Simulation summary

Pb2NbTaO6 (#123), pressurized to 8 GPa | MACE-MPA-0 (machine-learned potential) | volume: 13 Å³ per atom
Al5P3As2 (#5) | LDA (remark: doubtful: it includes the strain energy of another functional's geometry) | energy of formation: -0.5 eV per atom
In2Al4As3Sb3 (#156) | vdW-DF2 | lowest optical phonon at the zone centre (negative if imaginary): 29.18 cm⁻¹
Pb4ZnSe3Te2 (#166) | r2SCAN+rVV10 | volume: 29 Å³ per atom